Simulation summary

| Compound | Space group | System | Method | Result |
|---|---|---|---|---|
| MgGa₂GeN₄ | Pmm2 | - | DFT-r2SCAN | hole effective mass (harmonic mean over directions) 1.238 mₑ; median photon energy of the optical transitions 7.846 eV |
| In₄S₃Se₃ | Pm | two-dimensional (2D) nanosheet, thickness 1 layer | sX-LDA | theoretical min. direct gap 1.037 eV |